Task: estimate the r2SCAN result for Ni13Pd2 (P-1).
Answer: heat of formation 0.10 eV/atom

Task: estimate the HSE06 result for CsLaNb2O7 (Pmc21, No. 26).
Answer: heat of formation -2.95 eV/atom

Q: What does r²SCAN+rVV10 give for Mo6Tc3Tl (P4/nmm)?
A: The heat of formation is 0.10 eV/atom.

Q: What does r2SCAN give for Ba6Zn2MnHfMo2O18 (I4/mmm, No. 139)?
A: The heat of formation is -2.75 eV/atom.